Computed values

Crystal & Space group & System & Functional & Electron band mass [m₀] \\
\hline
BaZrO2I2 & P4mm & on the lattice of SrZrO2I2 & DFT-PBE & 0.64 \\